Computed values

With DFT (PBEsol), we obtain for Mo$_2$Si$_3$C$_5$ (space group R3m, no. 160) (uniaxially strained by -1.5% along [0001], zero transverse strain) a lowest optical phonon at the zone centre (negative if imaginary) of 69.26 cm⁻¹. Calculations on Na$_2$TiCrTe$_4$ (space group P2/m, no. 10) with DFT (PBEsol) yield a lowest optical phonon at the zone centre (negative if imaginary) of 41.11 cm⁻¹.